DFT results

Crystal & System & Functional & Remark & Quadrupole coupling eQVzz/h of ⁶⁹Ga [MHz] & Field-gradient asymmetry η & Net spin on the atom (in its Voronoi cell) [electrons] & Net s spin on the atom (in its PAW sphere) [electrons] & Net p spin on the atom (in its PAW sphere) [electrons] & Net d spin on the atom (in its PAW sphere) [electrons] \\
\hline
wurtzite GaN & O$_{N}$-V$_{Ga}$ pair, charge 0, spin 1, about Cs symmetry, nucleus: Ga with 4 N at 1.92 to 1.95 Å, 1.92 Å from the atom with the most spin, mean of 2 alike, the lower in isotropic coupling's size of 2 such & HSE06 & the ground state is unsure & 10.9 & 0.38 & -0.005 & -0.006 & -0.011 & 0.009 \\